Compound; System; Functional; Remark; Result
hydroxylated (101) face of α-cristobalite SiO2 with 4.9 OH nm⁻² present as single silanols; "band of the Si-O stretch of OH bonded to Hf and Si (mixed with the torsion of OH bonded to Si; 2 modes per cell) at the reacting site before the step Hf-O-H* + SiCl4 → Hf-O-SiCl3* + HCl (earlier: HfCl4 binds at O-H and loses Cl as HCl, then H2O replaces the grafted group's Cl with OH, releasing HCl (three times)), 1.6 nm² cell"; PBEsol; such values missed their lab check in r2SCAN+rVV10; intensity-weighted band center in the harmonic approximation 845 cm⁻¹
amorphous In-Zn oxide (In:Zn = 1:3); "hydroxyl's H at interstitial H (charge -1; with two electrons trapped on metals)"; LAK on r²SCAN geometries; "such values missed their lab check, which had only other elements; a learned potential made the glass; most sites may ionize in a larger cell; most sites include a lasting rearrangement of the glass; most sites are probably less stable than at charge +1"; ²H NQCC magnitude abs(C_Q), averaged over the 7 sites where its O is bonded to 3 Zn 0.233 MHz
substitutional V on the Ru site in amorphous Ru50Zr50; mean over sites; RPBE on r²SCAN geometries; "the same calculation in r2SCAN missed its lab check; a learned potential made the glass; some hops end in hardly any well; some hops differ from the host atom's; sites were chosen for an easy hop of the host's atom"; vacancy-hop activation energy relative to Ru self-diffusion (migration barrier difference minus binding energy) 0.52 eV
hydroxylated α-Al2O3(0001), with 15.3 bridging OH per nm²; "band of the bend of OH bonded to two Al (the lower in wavenumber of 2 such; 2 modes per cell) at the reacting site before the step O-H* + Ru(EtCp)2 → O-Ru(EtCp)* + EtCpH, 1.4 nm² cell"; r²SCAN+rVV10; "such values missed their lab check in r2SCAN+rVV10; less sure, as it couples to atoms that were held"; "minimum harmonic wavenumber among the band's modes 776 cm⁻¹; ω_harm (highest mode of the band) 804 cm⁻¹"